First-principles data

With DFT-LDA, we obtain for Mg4AgAl in I422 an E_f of -0.1 eV per atom.

Calculations on Sn4Zn2S3Se3 in P3m1 with GAM yield an E_f of -0.4 eV per atom.

Calculations on PtPbAsO6 in P312 with BLYP yield an E_f of -1.0 eV per atom.

Calculations on Ba5Sb2OS in P4/mmm with WC (remark: doubtful: it includes the strain energy of another functional's geometry) yield an E_f of -1.6 eV per atom.

With DFT-LDA, we obtain for Nb2BP in P63/mmc an E_f of -0.9 eV per atom.

With GGA-PBEsol, we obtain for Ga7P2As3Sb2 in R3m an E_f of -0.2 eV per atom.

Calculations on CsCa2TaO5 in Immm with GGA-PBEsol yield an E_f of -2.8 eV per atom.

With PET-OMAD-S (machine-learned potential), we obtain for Sc3Ag2Ir in P-3m1 an E_f of -0.6 eV per atom.

Calculations on ordered Rb0.5Na0.5AgSe in P-3m1 with HSE06 hybrid DFT yield an E_f of -0.8 eV per atom.

With HSE06 hybrid DFT, we obtain for NiAu2Zn in P4/mmm an E_f of -0.1 eV per atom.

Calculations on NaMgIrH6 in F-43m with GGA-PBEsol yield an E_f of -0.4 eV per atom.

Calculations on Ag3SbTe4 in I-42m with BEEF-vdW yield an E_f of 0.0 eV per atom.

With RPA@PBEsol, we obtain for ordered Hf0.75Ti0.25Zn in Im-3m (remark: doubtful: it includes the strain energy of another functional's geometry) an E_f of -0.2 eV per atom.

With PET-OMAD-S (machine-learned potential), we obtain for SrMgZn in P4/nmm an E_f of -0.1 eV per atom.

With DFT-LDA, we obtain for Pb3Zn3Se5Te in P3m1 an E_f of -0.4 eV per atom.

Calculations on ordered CsAuZn0.5Hg0.5Te2 in C222 with PET-OMAD-S (machine-learned potential) yield an E_f of -0.5 eV per atom.

Calculations on K2PbHfTe4 in P2/m with r2SCAN meta-GGA yield an E_f of -1.0 eV per atom.

Calculations on BaHgS2 in R-3m with HSE06 hybrid DFT yield an E_f of -1.3 eV per atom.

With r2SCAN meta-GGA, we obtain for ordered Mg0.25Cd0.5Hg0.25Se in I-42m an E_f of -0.8 eV per atom.

With RPA@r2SCAN, we obtain for ordered W0.5Mo0.5Al in Cmmm an E_f of 0.0 eV per atom.

Calculations on Co3Zn in P4/mmm with HSE06 hybrid DFT yield an E_f of -0.1 eV per atom.

Calculations on WZrSi2 in P21/m with GGA-PBEsol yield an E_f of -0.5 eV per atom.

Calculations on CaAl2Se4 in I422 with AM05 (remark: doubtful: it includes the strain energy of another functional's geometry) yield an E_f of -1.2 eV per atom.

With r2SCAN meta-GGA, we obtain for HfNbPtS6 in P3m1 (remark: doubtful: it includes the strain energy of another functional's geometry) an E_f of -1.1 eV per atom.

With PET-OMat-S (machine-learned potential), we obtain for In3Ga3NPSb4 in Pmm2 an E_f of 0.0 eV per atom.

With MACE-MPA-0 (machine-learned potential), we obtain for ordered CdSe0.5Te0.5 in P3m1 an E_f of -0.6 eV per atom.

Calculations on La3As2Te in Immm with GGA-PBEsol yield an E_f of -1.6 eV per atom.

Calculations on Fe8B3C in P422 with GGA-PBEsol yield an E_f of -0.2 eV per atom.

Calculations on Y4GaSi3 in Cm with PET-OMat-S (machine-learned potential) yield an E_f of -0.8 eV per atom.

With r2SCAN meta-GGA, we obtain for Nb2AuC in R-3m an E_f of -0.5 eV per atom.

Calculations on BeHg4S4Te in R3m with PET-OMAD-S (machine-learned potential) yield an E_f of -0.2 eV per atom.

Calculations on MgZnTiSnO6 in R3 with MACE-MPA-0 (machine-learned potential) yield an E_f of -2.4 eV per atom.